DFT results

cubic K2TaRuO6 (Fm-3m) by r2SCAN → volume 12 A^3/atom
chalcopyrite CuGaTe2 (I-42d), [100] axis strained by +3%, remaining dimensions unchanged by HSE06 → lowest optical-branch frequency at the BZ center (negative for an imaginary mode) 58.84 1/cm
rhombohedral ZnMn2SnO6 (R3) by r2SCAN → lattice parameter a 5.157 angstrom, lattice parameter c 14.02 angstrom, ρ 6.016 g/cm³, mean nearest-neighbor separation 1.974 angstrom
rhombohedral InB4NAs4 (R3m) by HSE06 → theoretical VBM–CBM gap 1.0 eV